DFT results

Formula, Symmetry, System, Method, Remark, Result
CdI2-type MgI₂, -, -, optB88-vdW, without LO-TO splitting, top zone-centre optical mode 266 cm⁻¹
Mg₄GeSiO₈, "P3m1, No. 156", under uniaxial strain of -0.8% in the [0001] direction, DFT (r2SCAN), doubtful: the differences between the cells may be largely numerical noise or rounding, electron effective mass m* 0.44 m0
Ta₂NbWC₄, "P-6m2, No. 187", (0001) plane strained biaxially by -2%, MACE-MPA-0 (machine-learned potential), -, volume 10.9 Å³/atom
NiFeF₅, "C2/c, No. 15", -, PBE+U, -, cell parameter a 8.569 Å; lattice parameter b 6.285 Å; unit cell dimension c 7.514 Å; lattice angle β of the conventional cell 116.5 degrees
WNiSi, "Amm2, No. 38", "+4.5% shear, axes [010] and [100]", DFT (PBEsol), -, computed band gap 0.00 eV
La2Sb, I4/mmm, +2% biaxial strain in the (001) plane, PET-OMat-S (machine-learned potential), -, "strain-induced change in total energy 6.048 meV atom⁻¹; average in-plane normal stress (+ tensile, − compressive) 1.421 GPa"
Ba2HfZrO6, P4/mmm, at 1.5 GPa, revPBE, -, volume 15.1 Å³/atom
BaCaTi₂O₆, "P4/mmm, No. 123", -, AM05, -, volume 12.0 Å³/atom
LaInO₃, "R-3c, No. 167", "+2% uniaxial deformation along [0001], cell otherwise fixed", DFT (PBEsol), -, avg. NN distance r_NN 2.193 Å; minimum first-shell coordination distance d_min of O 2.162 Å; longest O bond length in the first coordination shell 2.319 Å
CaZn₂P₂, "P-3m1, No. 164", -, PBE+D3, -, electron effective mass m* 0.33 m0
GeSi3O8, C2/m, +1% uniaxial strain along [001], DFT (LDA), -, longest Si bond length in the first coordination shell 1.834 Å; mean transverse strain ε_trans -0.305 %
Sr₆N₂BiP, "Fm-3m, No. 225", -, HSE06@PBE, -, computed band gap 1.38 eV